| Compound | System | Method | Maximum attractive force on the departing GeF [eV/Å] | GeF height relative to its initial position at maximum force [Å] | Polar emission angle of GeF on clearing the surface [°] | Lateral center-of-mass kinetic energy of GeF upon detachment from the surface [eV] | Rovibrational kinetic energy of GeF as it clears the surface [eV] | Kinetic energy E$_{k}$ of the slab as the GeF comes free of the surface [eV] |
|---|---|---|---|---|---|---|---|---|
| bare buckled-dimer Ge(100)-p(2×2) + F (6.3 nm⁻²) | recoil ejection of GeF from the surface, kick along the outward normal to the group GeF as a whole, which has 3 Ge-Ge bonds to the surface and whose Ge lies 1.64 Å below the highest atom, 1.28 nm² cell at 0 K, one trajectory after a recoil of 6.209 eV | r2SCAN molecular dynamics | 3.39 | 0.89 | 19 | 0.10 | 0.12 | 0.62 |